Calculated properties

[SG4] MoRhCu2 (space group P4/mmm) (remark: without LO-TO splitting): highest-frequency Γ mode without LO–TO splitting = 246 cm⁻¹
[SevenNet-0+D3(BJ) (machine-learned potential)] tetragonal YZr₂NbO₈ (space group I4̄) (remark: without LO-TO splitting): highest-frequency Γ mode without LO–TO splitting = 754 cm⁻¹
[DFT (PBEsol)] rhombohedral YCrF₆ (space group R3̄), biaxially strained by -3% in the (0001) plane (remark: without LO-TO splitting): highest-frequency Γ mode without LO–TO splitting = 628 cm⁻¹
[PET-OMat-S (machine-learned potential)] delafossite RhPdO₂, [112̄0] axis strained uniaxially by -1% (remark: without LO-TO splitting): highest-frequency Γ mode without LO–TO splitting = 640 cm⁻¹; vs expt.: unstrained RhPdO2 (delafossite, R-3m): highest zone-centre phonon 664 cm⁻¹ (A1g, highest of Raman-active modes only, Raman scattering)
[HISS] trigonal Co₂Al₂Si (space group P3̄m1) (remark: without LO-TO splitting): highest-frequency Γ mode without LO–TO splitting = 403 cm⁻¹
[r2SCAN meta-GGA] quartz-type AlAsO₄, biaxially strained by +1.5% in the (0001) plane (remark: without LO-TO splitting): highest-frequency Γ mode without LO–TO splitting = 1026 cm⁻¹
[DFT (PBEsol)] inverse Heusler Fe2CoSi (space group F-43m) (remark: without LO-TO splitting): highest-frequency Γ mode without LO–TO splitting = 341 cm⁻¹
[PET-OMAD-S (machine-learned potential)] orthorhombic Zr₄PtZn (space group Cmmm) (remark: without LO-TO splitting): highest-frequency Γ mode without LO–TO splitting = 216 cm⁻¹
[DFT (PBEsol)] Ta3Al2 (space group P4/mbm) (remark: without LO-TO splitting): highest-frequency Γ mode without LO–TO splitting = 490 cm⁻¹
[r2SCAN+D3(BJ)] monoclinic Be₄Si₃CN₈ (space group C2) (remark: without LO-TO splitting): highest-frequency Γ mode without LO–TO splitting = 1060 cm⁻¹
[DFT (PBEsol)] tetragonal ScAlSi (space group I4₁md) (remark: without LO-TO splitting): highest-frequency Γ mode without LO–TO splitting = 523 cm⁻¹
[DFT (PBEsol)] Al4P3Sb (space group P3m1), on the lattice of Ga4P3Sb (remark: without LO-TO splitting): highest-frequency Γ mode without LO–TO splitting = 454 cm⁻¹
[DFT (PBEsol)] NiCu5Sn2 (space group Amm2) (remark: without LO-TO splitting): highest-frequency Γ mode without LO–TO splitting = 230 cm⁻¹
[DFT (PBEsol)] pyrochlore Lu₂Ti₂O₇ (space group Fd3̄m), at a pressure of 6 GPa (remark: without LO-TO splitting): highest-frequency Γ mode without LO–TO splitting = 813 cm⁻¹
[HSE06 hybrid DFT] hexagonal Ni₃Sn (space group P6₃/mmc) (remark: without LO-TO splitting): highest-frequency Γ mode without LO–TO splitting = 263 cm⁻¹
[DFT (PBEsol)] trigonal KAgTiF₆ (space group P312), with the lattice vectors of KAgZrF₆ (remark: without LO-TO splitting): highest-frequency Γ mode without LO–TO splitting = 566 cm⁻¹